First-principles data

When gaseous SiMe3Et (name: ethyltrimethylsilane) is calculated with binary-encounter-Bethe (BEB) theory on G0W0 levels//ωB97X-D3(BJ) (remark: not checked against measurements), the electron-impact ionization rate constant (Maxwellian EEDF, T<sub>e</sub> = 2 eV) is 3.6e-16 m³/s, the electron-impact ionization rate constant (Maxwellian EEDF, T<sub>e</sub> = 3 eV) is 3.4e-15 m³/s, the electron-impact ionization rate constant (Maxwellian EEDF, T<sub>e</sub> = 5 eV) is 2.5e-14 m³/s and the electron-impact ionization rate constant (Maxwellian EEDF, T<sub>e</sub> = 10 eV) is 1.3e-13 m³/s.